We ran PBEsol on tetragonal intermetallic PdNiSn4 (101) in P4/mmm, no. 123 (3.7 Å film) and found that its surface formation energy is 0.7 J m-2.

We ran r2SCAN on Sn substituting for Se in wurtzite MgSe in P63mc (1 in 24) and found that its lattice parameter a is 4.252 Å, its lattice constant c is 6.821 Å, its mean dopant–neighbour distance over the 4 closest atoms is 2.832 Å and its change in average atomic volume is 1.510 %.

When hexagonal calcium lanthanum palladium germanide CaLaPd4Ge2 in P-6m2, no. 187 is calculated with r2SCAN, the DOS near E_F (about ±0.4 eV) is 0.533 states/eV per atom.

We ran r2SCAN on the (110) surface of Ga2GeTe in I-42d (12.6 Å film) and found that its surface formation energy is 0.6 J m-2.

We ran optB88-vdW on a neutral tin antisite on the palladium site in monoclinic palladium tin sulfide PdSnS4 in C2/m, no. 12 (36-atom cell, from the pure elements) (remark: doubtful: it includes the strain energy of another functional's geometry) and found that its defect formation enthalpy ΔH_f is 0.0 eV.

When tetragonal Al2TeSe4 in I4/m, no. 87 is calculated with PBEsol, the total (electronic + ionic) dielectric constant is 17.

When rhombohedral gallium aluminum nitride Ga6AlN7 in R3m, no. 160 is calculated with GFN1-xTB (tight binding), the single-crystal elastic constant C44 is 48.10 GPa, the Poisson's ratio (Hill) is 0.266 and the theoretical Vickers hardness (H_v, empirical model) is 8.167 GPa.

We ran r2SCAN on a neutral cobalt antisite on the lanthanum site in rhombohedral CoLa2Ba2Te2O12 in R-3, no. 148 (38-atom cell, from the pure elements) and found that its defect formation enthalpy ΔH_f is 9.4 eV.

We ran r2SCAN on antimony-site tin in rhombohedral La2AsSb in R-3m, no. 166 (1 in 7) and found that its ΔE_sub is 1.9 eV.

We ran HSE06 on bcc gold (311) (12.2 Å film) and found that its DOS near E_F (about ±0.2 eV) is 0.234 states/eV per atom.

We ran r2SCAN on tetragonal AuAsO4 (100) in I-4, no. 82 (6.0 Å film) and found that its calculated minimum direct band gap is 2.027 eV.

We ran PBEsol on a neutral vacancy on the iodine sublattice (site 2 of 2) in rhombohedral rubidium scandium thallium iodide RbScTl2I6 in R3, no. 146 (30-atom cell) and found that its net spin magnetic moment per cell is 1 μ_B and its maximum atom-resolved spin moment is 0.398 μ_B.

We ran r2SCAN on cadmium-site aluminum (next to 2 Se and 2 Te) in orthorhombic Cd2MgSeTe2 in Imm2, no. 44 (1 in 10) and found that its lattice parameter a is 4.498 Å, its cell parameter along the b axis is 4.558 Å, its lattice constant c is 18.86 Å, its mean dopant–neighbour distance over the 4 closest atoms is 2.563 Å and its change in average atomic volume is -0.161 %.

When a neutral vacancy on the indium sublattice (site 2 of 5) in orthorhombic GaIn5P5Sb in Pmm2, no. 25 (24-atom cell, from the pure elements) is calculated with MS1 (remark: doubtful: it includes the strain energy of another functional's geometry), the defect formation enthalpy ΔH_f is 2.3 eV.

We ran optPBE-vdW on arsenic-site antimony in monoclinic AsP3 in Cm, no. 8 (1 in 12) and found that its ΔE_sub is 0.3 eV.

When monoclinic sodium vanadium fluoride NaVF4 (001) in P2_1/c, no. 14 (11.0 Å film) is calculated with HISS, the electron affinity χ is 3.0 eV.